r2SCAN+rVV10 run on ordered CdTe0.25Se0.75 (R3m) finished: mean Bader effective charge QB of Cd = 0.76 e, mean Bader effective charge QB of Te = -0.60 e, mean Bader effective charge QB of Se = -0.81 e
DFT-r2SCAN run on Zr3Mn2In (P4/mmm) finished: magnetic moment per atom = 0.0 μB/atom
r2SCAN shifted to the HSE06 gap run on AgCrF7 (Pnma) finished: n∞ = 1.96, optical permittivity ε_opt = 3.84, refractive index n (λ = 589 nm) = 2.25, Δn (long-wavelength limit) = 0.436, refractive-index anisotropy at 589 nm = 0.698, direct absorption edge (α = 1 μm⁻¹) = 2.39 eV
DFT-r2SCAN run on Lu2Co3Si5 (C2/c) finished: second-order elastic constant C11 = 299 GPa, second-order elastic constant C12 = 117 GPa, second-order elastic constant C13 = 74.6 GPa, second-order elastic constant C22 = 265 GPa, second-order elastic constant C23 = 101 GPa, second-order elastic constant C33 = 258 GPa
DFT-r2SCAN run on Hf4CuGaC2 (P-6m2) finished: mean atomic volume = 16 Å^3/atom
r2SCAN+rVV10 run on La4Pd3Bi8 (P-4m2) finished: ⟨ε2^inter⟩ (800–2500 nm) = 32
DFT-r2SCAN run on Y4PS3 (Cmmm) finished: ε1 at 633 nm = -3.8, imaginary permittivity ε″ at 633 nm = 1.3
r2SCAN+rVV10 run on YGaI (P-3m1) finished: EFG tensor eigenvalue Vzz for I = 1.73 ×10²¹ V/m², I-site field-gradient asymmetry parameter = 0.00, magnitude of e²qQ/h at the I site = 28.7 MHz, max. NQR freq. (I) = 8.62 MHz